First-principles data

CaHfAs2 (R-3m); r2SCAN; unscreened plasma energy of free electrons 2.04 eV; least unscreened plasma energy over polarisations 1.73 eV; lowest plasmon 17.21 eV; sunlight absorbed by an opaque piece 58 %; daylight through a 10 nm film 35 %; width of hyperbolic range 0.00 eV
RhPt (P4/mmm); r2SCAN; states at the Fermi level per eV per atom of its element (Rh 4d) 1.86; states at the Fermi level per eV per atom of its element (Pt 5d) 1.41